Computed values

When KNbS2 in P63/mmc is calculated with r2SCAN + spin-orbit coupling (remark: The undoped crystal's own electrons and holes change the coefficient by 10 μV/K or more up to 10¹⁸ per cm³ at 900 K, and the second set's often at heavier doping and lower temperature too. Those values hang on the gap, and on giving electrons and holes the same relaxation time. r2SCAN usually makes a gap too narrow. HSE06 gives these bands a gap of 1.29 eV), the undoped Seebeck coefficient (c, 600 K) is 159 μV/K.